Computed values

| crystal | space group | case | theory | remark | result |
|---|---|---|---|---|---|
| C | Fd-3m | Be on C's site next to a vacancy of C, charge -1, spin 1/2, about Cs symmetry, nucleus: C with 3 C at 1.50 to 1.53 Å and 1 Be at 1.81 Å, 2.97 Å from the atom with the most spin, mean of 2 alike | r²SCAN on HSE06 geometries | in a test radical the isotropic part was over 25% off the all-electron value | ¹³C Fermi contact term a -9.22 MHz; dipolar ¹³C hyperfine coupling constant T (A∥ = a_iso + 2T) -3.39 MHz |
| aqueous conversion of [Ce(C4H4O4)(H2O)8]⁺ (capped square antiprismatic, doublet, ligand bound by 1 carboxyl O) to [Ce(C4H4O4)(H2O)7]⁺ (dodecahedral, doublet, ligand bound by 1 carboxyl O) | - | balanced by liquid water; ligand, in any protonation state: succinate | PBE0-D3(BJ)/SMD//B3LYP-D4 with no outer waters | not checked against measurements | ΔG°(25 °C) 2.5 kJ mol⁻¹ |
| clean α-Al2O3(0001) surface | - | ordered monolayer of the carboxylic acid C8H8O2 (R-COOH → RCOO* + H*, R = benzyl, H* on a surface anion), grafting density 3.41 molecules/nm², 2 per simulation cell | rev-vdW-DF2 | - | average number of bonds to the surface 1 per molecule; mean d(O_mol–Al_surf) 1.83 angstrom |
| aqueous oxidation of the Si-Si bond of SiH(OSiH3)(SiH3)-SiH3 (a cluster model of silicon's native oxide) by H2SO5 | - | extra explicit H2O: 3, etchant: 1 M and preassociated, oxidation: multistep | ωB97M-V/SMD//B3LYP-D4 | this method missed its lab check | electronic energy of the reactant complex relative to the isolated reactants -26.4 kJ mol⁻¹; relative electronic energy of TS1 (Si–O formation and H transfer, separated reactants set to zero) 56.3 kJ mol⁻¹; ΔE_elec of the intermediate (adduct) vs. separated reactants 34.1 kJ mol⁻¹; electronic energy of the second transition state relative to the separated reactants, Si-O forms, Si-Si breaks, O-O breaks and H transfer 56.0 kJ mol⁻¹; electronic energy ΔE of the product complex referenced to the free reactants -571.5 kJ mol⁻¹ |
| RuSi | Pm-3m | Pd migration by the vacancy mechanism, on Ru's site, paired with a vacancy of Ru | optB86b-vdW on r²SCAN geometries | not checked against measurements; may not be converged with the cell's size | solute–vacancy binding energy (positive = attractive) 0.33 eV |
| zinc-blende GaP | F-43m | N on P's site next to S on P's site, charge 0, spin 1/2, about Cs symmetry, nucleus: Ga with 1 N at 2.03 Å and 3 P at 2.37 to 2.40 Å, 3.33 Å from the atom with the most spin | PBEsol on HSE06 geometries | this charge is never the stable one; the isotropic part lacks core polarization | isotropic hf interaction constant a of ⁶⁹Ga 313 MHz; anisotropic part (A∥ − a_iso)/2 of the ⁶⁹Ga hyperfine interaction 6.74 MHz |
| a shorted capacitor of polar (Pca21) Hf0.5Zr0.5O2 (001) between Mo(110) electrodes | - | 8 cation planes thick, ordered alloy, bcc Mo strained to fit the film, abrupt single-domain model, polarization counted from cubic fluorite, with Ru in place of the metal of the electrode's first plane at its top interface, polarized toward the top interface, planes counted from the interface that the polarization points away from | r²SCAN+rVV10 | not checked against measurements; an electrode reconstructed | LDOS at E_F (cation plane 1) 0.084 per eV per cation; LDOS at E_F (cation plane 2) 0.0041 per eV per cation; LDOS at E_F (cation plane 3) 0.00021 per eV per cation; LDOS at E_F (cation plane 4) 1.8e-05 per eV per cation; LDOS at E_F (cation plane 5) 4.6e-05 per eV per cation; LDOS at E_F (cation plane 6) 0.00055 per eV per cation |
| zinc-blende Si0.5Ge0.5 | F-43m, No. 216 | Cr-on-Si substitution, an ordered alloy, charge 0, spin 1, about Td symmetry, nucleus: Si with 4 Ge at 2.40 Å, 5.53 Å from the atom with the most spin, mean of 6 alike | PBEsol on HSE06 geometries | may be spin-contaminated; the isotropic part lacks core polarization | ²⁹Si Fermi contact term -0.28 MHz; anisotropic part b of the silicon-29 hyperfine interaction (where A∥ = a + 2b) -0.15 MHz |
| amorphous In-Ga-Zn oxide (In:Ga:Zn = 5:1:6) | - | O atom (bonded to 3 In and 1 Zn; 3.84 Å from the defect) at interstitial H (charge +1; as a hydroxyl; nearest metals Ga at 2.4 Å, In at 2.6 Å, Zn at 2.9 Å, In at 3.1 Å and In at 3.2 Å) | r2SCAN meta-GGA | not checked against measurements; a learned potential made the glass; without the cell's charged background, about 0.2 eV higher per unit of positive charge; with the core hole its sign may differ | initial-state O 1s binding energy relative to the average for oxygen in the defect-free film -0.31 eV; initial-state O 1s core-level shift (CLS) from the same atom's binding energy in the pristine structure 0.02 eV |
| β-PbF2 (111) facet | - | ligand transfer F* + SiHCl(CH3)2 → Cl* + SiHF(CH3)2, which hands Cl to a top Pb atom (originally bonded to 7 F), 1.35 nm² surface cell | rev-vdW-DF2//r²SCAN+rVV10 | r2SCAN+rVV10 missed its lab check on barriers; may include a rearrangement of the surface | E_a,rev (from the adsorbed products) 0.97 eV |
| 2-atom Ru cluster on CH3-terminated Si(111), with one CH3 per top-layer Si atom | - | prior to any reaction with the substrate | HSE06+D3(BJ)//r²SCAN+rVV10 | the same calculation in r2SCAN+rVV10 missed its lab check; an atom lies within the surface; may include a change of the surface itself; the lowest form lies wholly beneath the top layer; the two forms lie at unlike depths, so it's no preference of shape; the flat form isn't level | heaped or upright form energy, taken relative to the flat-lying form 6.96 eV |
| amorphous Ga-Zn-O with Ga:Zn = 1:2 | - | O atom (bonded to 4 Zn; 3.40 Å from the defect) at an O vacancy with one H 3.8 Å away (charge -1; as H on metal; the missing O was bonded to 2 Ga and 1 Zn; the metals nearest to the vacant site are Zn at 1.7 Å, Ga at 1.8 Å, Zn at 2.1 Å, Zn at 2.4 Å and Zn at 2.8 Å) | HSE06 on r²SCAN geometries | such values missed their lab check; a learned potential made the glass; metals trap two of the electrons, and in HSE06 such forms are almost never as stable as charge +1 | ¹⁷O NMR quadrupolar coupling parameter C_Q -2.72 MHz |